First-principles data

According to PBEsol, Cd4TeS3 (#215) has a volume per atom of 27 Å^3/atom.
According to HSE06, MnP-type PtSi ((100)-plane biaxial strain: +3%, cell clamped out of plane) (remark: without LO-TO splitting) has a highest optical phonon frequency at Γ of 391 cm^-1.
At the PBEsol level, the barium palladium oxide BaPdO3 (#186) (uniaxial strain ε = -1.2% along [11-20]) shows a lowest zone-center optical phonon frequency (negative if imaginary) of 82.39 cm^-1, a mean electronic dielectric constant ε∞ of 5.750 and a mean long-wavelength refractive index of 2.398.
At the r2SCAN level, the indium gallium aluminum phosphide In4GaAl3P8 (#119) shows a lowest zone-center optical phonon frequency (negative if imaginary) of 58.29 cm^-1, an average κL at 300 K of 32.11 W m⁻¹ K⁻¹, a phonon thermal conductivity κph in the plane normal to c at 300 K of 33.33 W m⁻¹ K⁻¹, a κph ∥ c at 300 K of 29.68 W m⁻¹ K⁻¹ and an isotopically pure lattice thermal conductivity κ_pure at 300 K, averaged over x, y and z of 32.33 W m⁻¹ K⁻¹.